DFT results

- Sr2YMnS5 (space group Cmc21): r²SCAN mean Bader basin volume (Sr) 18.7 Å³, mean Bader basin volume (Y) 14.5 Å³, mean Bader basin volume (Mn) 11.8 Å³, mean Bader basin volume (S) 30.3 Å³
- 6R-CaGe2 (space group R-3m): r²SCAN interband ε2 (3 eV) 22, interband ε2 (5 eV) 7.8
- Cs3Na2UCl9 (space group P-3m1): r2SCAN+U computed least direct gap 1.92 eV, computed band gap with spin-orbit coupling 1.76 eV
- Mo2Pd3Pt (space group Pmm2): r²SCAN absorption of a small sphere in water (400 to 700 nm) 7.6 μm²/μm³, absorption of a small sphere in water (700 to 1350 nm) 3.4 μm²/μm³